reaction Si2H6* → 2 SiH3* on Ni-terminated δ-Ni2Si(100) (axes b < a < c) precovered with 13.4 Si per nm², A = 1.05 nm²
functional: RPBE//rev-vdW-DF2
remark: the surface itself rearranges
reverse activation barrier from the separately adsorbed products: 2.70 eV

the reaction CH3OH* + F* → CH3O* + HF* on Rh(111) precovered with 9.9 F per nm², 1.01 nm² cell
functional: rev-vdW-DF2
remark: this method missed its lab check on clean surfaces' barriers; an adsorbed state may be short-lived
reverse activation barrier from the separately adsorbed products: 1.25 eV

reaction Si2H6* → SiH3SiH2* + H* on Si-terminated IrSi(011) (axes b < a < c) precovered with 4.4 PF3 per nm², A = 1.57 nm²
functional: RPBE//rev-vdW-DF2
remark: the surface itself rearranges; a bond is so stretched that an adsorbate may be little more than its pieces; the saddle has no imaginary mode on a rigid slab; the top lies below the separated reactants or products
reverse activation barrier from the separately adsorbed products: -0.09 eV

the reaction SiCl2* → SiCl* + Cl* on Si-terminated Mo3Si(110) precovered with 8.9 C per nm², 1.35 nm² cell
functional: optB88-vdW//rev-vdW-DF2
remark: the same calculation in rev-vdW-DF2 missed its lab check on clean surfaces' barriers; the surface itself rearranges; the layer rearranges into a higher form than its reference, and a lower one may exist; the saddle has no imaginary mode on a rigid slab; may include a further rebuilding of the surface
reverse activation barrier from the separately adsorbed products: 0.47 eV

CH3CH2I(ads) → CH2CH2I(ads) + H(ads) on Mo(110) at a (CH3)3CN precoverage of 2.9 nm⁻², A = 1.75 nm²
functional: r2SCAN+rVV10//rev-vdW-DF2
remark: the same calculation in rev-vdW-DF2 missed its lab check on clean surfaces' barriers; an adsorbed state may be short-lived; the barrier may be too high, as the path starts above the reactants' lowest state; the path may rise further; only an estimate, as no saddle converged; further bonds break past the saddle
reverse activation barrier from the separately adsorbed products: 1.03 eV

SiH2Cl2* → SiH2Cl* + Cl* on Co-precovered, Si-terminated CoSi2(111) (5.4 Co/nm²), A = 1.12 nm²
functional: RPBE//rev-vdW-DF2
remark: the barrier may be far too high, as the path may not begin at the reactant's lowest pose; the program warned about an electronic state
reverse activation barrier from the separately adsorbed products: 2.02 eV
energy of the transition state relative to the gas-phase reactant: 0.37 eV

HCOOH(ads) → CHOH(ads) + O(ads) on Ru(0001) at a PF3 precoverage of 2.9 nm⁻², A = 1.02 nm²
functional: r2SCAN+rVV10//rev-vdW-DF2
remark: the same calculation in rev-vdW-DF2 missed its lab check on clean surfaces' barriers; an adsorbed state may be short-lived
reverse activation barrier from the separately adsorbed products: 1.34 eV

surface reaction SiH2I2(ad) → SiH2I(ad) + I(ad) on the Si termination of tetragonal WSi2(112) in the presence of preadsorbed Si (14.5 atoms per nm²), A = 1.24 nm²
functional: RPBE//rev-vdW-DF2
remark: an adsorbed state may be short-lived; the barrier may be far too high, as the path may not begin at the reactant's lowest pose; the search may have missed a lower arrangement of the layer
reverse activation barrier from the separately adsorbed products: 1.39 eV